First-principles data

Crystal; Space group; System; Theory; Remark; Result
gaseous BMe2(hfac)⁻; -; doublet, anion of: (hexafluoroacetylacetonato)dimethylborane; ωB97X-D3(BJ); -; ZPE 3.928 eV
intermediate in the aqueous cleavage of the Si-O bond of SiH3-OH by acid hydrolysis with H3O⁺; -; "3 further explicit waters, etchant at 1 mol/L, associative path; at this point: adduct"; ωB97M-V/SMD//B3LYP-D4; -; "Si–O(leaving group) Wiberg bond index 0.24; central Si atomic charge (IAO) 1.00 e; IAO charge on the leaving O -0.71 e"
bare (-111) surface of monoclinic HfO2; -; "surface O atom (bonded to Hf, and to C of the adsorbate; 0.5 Å above the adsorbate-free surface's top heavy atom) beside reacted CF2 (split into CF (on Hf and O) and F (on Hf)), adsorbed at an areal density of 0.76/nm²"; r2SCAN+rVV10; other products may be lower; "internuclear distance of the oxygen-hafnium bond 2.25 Å; O–C bond length to the adsorbate 1.23 Å"
the gas-phase silylation Ru(acac)2(CO)2 + SiH2Cl2 → Ru(SiHCl2)(acac)(CO)2 + Hacac; -; Hacac: acetylacetone (enol), acac: acetylacetonate; ωB97X-D3(BJ); -; "entropy of activation at 298 K with respect to the free reactants (singlet channel, 1 bar standard state) -180.2 J/(mol K); ΔZPE‡ (singlet, relative to separated reactants) -5.0 kJ mol⁻¹"
amorphous In-Ga-O with In:Ga = 2:1; -; "O atom (bonded to 2 In and 1 Ga; 2.86 Å from the defect) at interstitial H (charge -1; as a hydroxyl; nearest metals In at 2.5 Å, Ga at 2.6 Å, In at 2.6 Å, In at 2.7 Å and In at 3.3 Å)"; LAK on r2SCAN geometries; "such values missed their lab check; a learned potential made the glass; metals trap two of the electrons, and in HSE06 such forms are almost never as stable as charge +1"; NQCC C_Q for ¹⁷O 4.05 MHz
reaction SiH3CH3* → CH3* + SiH3* on Si-terminated tetragonal MoSi2(112) precovered with 5.6 I per nm²; -; slab cell with a surface area of 1.24 nm²; optB88-vdW//rev-vdW-DF2; "the same calculation in rev-vdW-DF2 missed its lab check on clean surfaces' barriers; the barrier may be far too high, as the path may not begin at the reactant's lowest pose; the surface itself rearranges; the layer rearranges into a higher form than its reference, and a lower one may exist; the search may have missed a lower arrangement of the layer"; energy of the activated complex relative to the reactant in the gas phase 2.00 eV
amorphous In-Zn-O with In:Zn = 5:1; -; "O atom (bonded to 4 In; 2.30 Å from the defect) at an O vacancy (charge +2; the missing O was bonded to 3 In; nearest metals In at 2.3 Å, In at 2.5 Å, In at 3.0 Å, In at 3.6 Å and In at 3.7 Å)"; r²SCAN; "not checked against measurements; a learned potential made the glass; includes a lasting rearrangement of the glass; without the cell's charged background, about 0.2 eV higher per unit of positive charge; with the core hole its sign may differ"; "initial-state O 1s core-level binding energy shift relative to the O average in the defect-free film 0.31 eV; O 1s binding energy shift in the initial-state approximation, relative to the same atom without the defect -0.17 eV"
bixbyite indium sesquioxide; Ia-3, cubic; potassium atom occupying an indium lattice site, 8a site, CN = 6 (O), d_avg = 2.18 Å; HSE06; the host's gap may be too narrow; "E(2−/+) - E_VBM 1.20 eV; E_CBM - E(2−/+) 1.40 eV"
diamond (carbon); -; defect pair of tin on a lattice site and magnesium on a lattice site, charge state -1, total spin 1/2, approximate point group C1; DD-PBE0 on HSE06 geometries; -; "total spin-up minus spin-down population of the C atoms 0.98 electrons; total spin-up minus spin-down population of the Mg atoms 0.02 electrons; total spin-up minus spin-down population of the Sn atoms 0.01 electrons"
hafnium zirconate; Pc, monoclinic; defect pair of a tungsten atom occupying a hafnium lattice site and an aluminum atom occupying a zirconium lattice site, polar orthorhombic phase, Hf and Zr in alternate (001) planes, charge -1, spin 1, about C1 symmetry, nucleus: O with 1 W at 2.10 Å, 2 Zr at 2.15 to 2.27 Å and 1 Hf at 2.25 Å, 2.1 Å from the atom with the most spin; r2SCAN on HSE06 geometries; in a test radical the isotropic part was over 25% off the all-electron value; "¹⁷O isotropic hyperfine coupling constant -2.40 MHz; ¹⁷O dipolar hyperfine coupling T (A∥ = a_iso + 2T) 1.66 MHz"
non-crystalline In–Ga–Zn oxide with [In]:[Ga]:[Zn] = 1:4:1; -; "Ga atom (bonded to 4 O; 3.61 Å from the defect) at an O vacancy (charge +2; the missing O was bonded to 2 Ga and 1 Zn; nearest metals Ga at 2.3 Å, Zn at 2.4 Å, Ga at 2.6 Å, Ga at 3.5 Å and Ga at 3.6 Å)"; HSE06 on r2SCAN geometries; "such values missed their lab check; a learned potential made the glass"; C_Q (e²qQ/h) of ⁷¹Ga -16.1 MHz
corundum (aluminium oxide); -; defect pair of an oxygen vacancy and a zinc atom occupying an aluminum lattice site, energetically preferred configuration in each charge state; HSE06; "the supercell may bias an open shell's anisotropy; not checked against measurements"; "ΔEf (q = 0) at a hydrostatic volume change ΔV/V0 = -1.5% 79 meV; ΔEf (q = 0) at a hydrostatic volume change ΔV/V0 = +1.5% -86 meV; strain-induced shift in formation energy under -2% in-plane biaxial strain on (001), charge state q = 0 149 meV; strain-induced shift in formation energy under +2% in-plane biaxial strain on (001), charge state q = 0 -218 meV; change in defect formation energy at -1% strain under uniaxial stress along [100] for charge state 0, most favorable orientation -10 meV; change in defect formation energy at +1% strain under uniaxial stress along [100] for charge state 0, most favorable orientation -71 meV"
HCl attack on an AlCl2(H2O)-AsH2 cluster representing AlAs with Al–As bond rupture in aqueous medium; -; route starting with metal binding of the new group, in 1 M pre-associated etchant with 3 extra explicit solvent waters; PBE0-D3(BJ)/SMD//B3LYP-D4; "this method missed its lab check; the metal has fewer neighbors than in many solids, so may react far more easily than its film; the metal may hold too few waters; ωB97M-V's barriers on metals are below measured ones"; "maximum Gibbs energy rise from the reactants or any minimum to a later transition state at 25 °C 46.2 kJ mol⁻¹; log10 of the reaction rate per bond in 1/s from the Eyring equation at 25 °C with the preassociated etchant complex at 1 M 4.7"
a-SiO2 surface at a coverage of 4.1 OH/nm²; -; band of the Si-O stretch of OH bonded to Hf and Si (one mode per cell) at the reacting site after the step O-H* + HfCl4 → O-HfCl3* + HCl, 1.5 nm² per periodic cell; rev-vdW-DF2; "not checked against measurements; one small patch, and a learned potential made the glass; the product may have lower forms"; absolute IR intensity A per cell (E-field perpendicular to the surface) 20 km/mol
a single Zn adatom on Zr(0001); -; -; PBEsol; -; "d_min(adatom–Zr) at the saddle point of the lowest-energy hopping path 2.73 Å; perpendicular height at the transition state for the most favourable hop, referenced to the clean surface's highest atom 2.05 Å; absolute Hirshfeld spin moment of the adatom at the saddle point of the easiest hop 0.00 μB"
first transition state in the aqueous cleavage of the Si-O bond of SiF3-OSiH3 (a cluster model of SiO2) by NH2OH (by its O); -; "3 further explicit waters, etchant at 1 mol/L, associative path; at this point: Si-O forms"; B3LYP-D4/C-PCM; -; "internuclear distance of the scissile Si–O bond to the leaving group 1.603 Å; magnitude of the imaginary vibrational frequency 128 cm^-1; forming Si–O bond distance 2.226 Å; ∠(incoming group···central atom–leaving group) 84 °"
Cl-passivated Ge(111) slab, one Cl per top Ge atom, with 3.2 Cl per square nanometre adsorbed on it; -; 1.25 nm² slab cell; r2SCAN+rVV10; a rebuilt layer, which a real surface needn't reach; N_broken (back bonds, per cell) 3
hexagonal lanthanum(III) oxide; -; defect pair of a strontium atom occupying a lanthanum lattice site and a hafnium atom occupying a lanthanum lattice site, energetically preferred configuration in each charge state; HSE06; "the supercell may bias an open shell's anisotropy; unreliable, as a carrier is only weakly bound; not checked against measurements"; "lowest diagonal component of the elastic dipole tensor in its principal axes, for charge state -1 and a Fermi level at the valence band edge (positive if it swells the crystal) 0.1 eV; intermediate principal component of the defect elastic dipole in charge state -1, Fermi energy at the valence-band maximum, positive for a defect that expands the host 0.8 eV; largest principal elastic dipole component, q = -1, Fermi level referenced to and set at the VBM (positive sign for lattice dilation) 4.5 eV"
reaction Rh(acac)(cod)* → Rh(CH3C(O)CHC(CH2)O)(cod)* + H* on Rh(211) precovered with 11.2 B per nm²; -; 1.78 nm² cell, acac: acetylacetonate, cod: 1,5-cyclooctadiene; optB88-vdW//rev-vdW-DF2; "the same calculation in rev-vdW-DF2 missed its lab check on clean surfaces' barriers; the surface itself rearranges; the clean surface was searched harder than the layer; it binds differently on the clean surface"; change in apparent activation energy relative to the clean surface, both measured from the gas phase 0.45 eV
amorphous Ta2O5 with 4.7 OH per nm²; -; N atom (bonded to 2 H and C, and to Ta of the surface) of intact adsorbed aniline, coverage 0.79 per nm²; r2SCAN+rVV10; "one small patch, and a learned potential made the glass; the surface is metastable, as it has a lower form"; "internuclear distance of the nitrogen-hydrogen bond 1.02 Å; internuclear distance of the nitrogen-carbon bond 1.43 Å; N(adsorbate)-Ta(surface) bond distance 2.44 Å; vertical position with respect to the top non-H surface atom prior to adsorption -1.6 Å"
β-ZrF4(100) with one added ZrF4 unit; -; reaction Zr(CF3COO)3* + F* + CF3COOH(g) → Zr(CF3COO)4* + HF(g) at the added Zr atom (originally bonded to 6 F), 1.54 nm² cell; rev-vdW-DF2//r2SCAN+rVV10; "not checked against measurements; a state may be metastable"; ΔE_rxn for the ligand-uptake step 0.27 eV
gaseous RhH(Me-amd)(CH3O)(CO)2; -; Me-amd: N,N'-dimethylacetamidinate; ωB97X-D3(BJ); a species has a lower, rearranged form; dipole moment 1.60 D
gas-phase dissociative ionization e⁻ + Co(MeCp)(C4H6) → Co(MeCp) + 1,3-C4H6⁺ + 2 e⁻; -; ligand: butadiene; PBE0-D3(BJ)//ωB97X-D3(BJ); not checked against measurements; 0 K thermochemical limit for the reaction 11.13 eV
otherwise clean Si(001)-2×1; -; "reaction CH3* → CH2* + H* (decomposition of an adsorbed fragment; the group's H moves to a surface Si atom that is bonded to its site, and its C atom bonds to a surface Si atom that is bonded to its site) at neighbouring atoms of two dimers in one row (Si-CH3 and Si-H), A_cell = 2.36 nm²"; r2SCAN+rVV10; a state with two lone dangling bonds may have a lower, spin-polarized form; zero-point correction to the reaction energy -0.07 eV
a shorted capacitor of polar (Pca21) Hf0.5Zr0.5O2 (111) between Rh(111) electrodes; -; 6 cation planes thick, ordered alloy, fcc Rh strained to fit the film, abrupt single-domain model, polarization counted from cubic fluorite, with 1/2 N added for each outermost cation at its top interface, polarized toward the top interface; RPBE on r2SCAN+rVV10 geometries; not checked against measurements; shift in the top-electrode electron injection barrier, referenced to the stoichiometric interface 0.17 eV
GeTe; R3m; polar rhombohedral structure, in tension along [10-1-1], other stresses relaxed; r²SCAN; -; ρv² of the slowest elastic wave at 8.8% elongation 1.0 GPa
amorphous In-Ga-O with In:Ga = 1:1; -; "Ga atom (bonded to 4 O; 3.65 Å from the defect) at two interstitial H from a split H2 (charge 0; as one H on metal and a hydroxyl; the metals nearest to either H are In at 1.8 Å, Ga at 2.3 Å, In at 2.7 Å, In at 2.7 Å and In at 2.8 Å)"; r²SCAN; "such values missed their lab check; a learned potential made the glass"; "C_Q (e²qQ/h) of ⁷¹Ga -17.4 MHz; EFG asymmetry parameter η 0.63"
atomic Cl adsorbed on Si-terminated tetragonal WSi2(112) precovered with 4.0 N(CH3)2 per nm²; -; slab cell with a surface area of 1.24 nm²; rev-vdW-DF2; this method missed its lab check on clean surfaces; "binding energy to the surface (negative if bound) -3.72 eV; E_ads − E_ads(clean surface), positive if weaker 0.10 eV"
adsorbed C2H2 on RhAl(110) (mixed Al/Rh termination, Al precoverage 15.8 nm⁻²); -; slab cell with a surface area of 1.01 nm²; rev-vdW-DF2; the surface itself rearranges; "smallest bond length between C of the adsorbate and Al of the surface 1.96 Å; d(C–H) in the adsorbate 1.10 Å; carbon–carbon bond length in the adsorbate 1.50 Å"
amorphous In-Zn-O with In:Zn = 2:1; -; "Zn atom (bonded to 4 O; 3.61 Å from the defect) (the lower in coupling of 2 such) at an O vacancy (charge 0; the missing O was bonded to 1 In and 3 Zn; nearest metals Zn at 1.9 Å, In at 2.2 Å, Zn at 2.3 Å, Zn at 2.3 Å and In at 3.3 Å)"; r²SCAN; "such values missed their lab check; a learned potential made the glass; includes a lasting rearrangement of the glass; the sign means little, as η is near 1"; "⁶⁷Zn quadrupole coupling C_Q (eQV_zz/h) 10.2 MHz; EFG asymmetry parameter η 0.94"
reaction Co(tmeda)Cl2* → Co(tmeda)Cl* + Cl* on Co(0001); -; tmeda: tetramethylethylenediamine; optB88-vdW//rev-vdW-DF2; "the same calculation in rev-vdW-DF2 missed its lab check; a bond is so stretched that an adsorbate may be little more than its pieces; the path may not begin at the reactant's pose; it probably has a faster way to split; no saddle was found on the path; further bonds break past the saddle"; energy barrier of the proposed pathway from the adsorbed reactant 0.10 eV
the reaction TaCp(NH)* → TaCpN* + H* on N-terminated ε-TaN(10-11); -; -; harmonic transition-state theory on optB88-vdW//rev-vdW-DF2; "the same calculation in rev-vdW-DF2 missed its lab check on barriers; the barrier may be too low, as DFT didn't follow the whole path"; "log10 of the forward rate constant in s⁻¹ at 200 °C 6.5; log10 of the forward rate constant in s⁻¹ at 300 °C 7.7; log10 of the forward rate constant in s⁻¹ at 400 °C 8.5; common logarithm of the rate constant of the back reaction in s⁻¹ per site, at 300 °C and unit coverages 0.6"